DFT-LDA gives the rubidium strontium iridium hydride RbSrIrH₆ (F4̄3m) (constrained to the CsSrIrH₆ lattice) a calculated smallest valence-to-conduction band gap at the same k-point of 3.022 eV.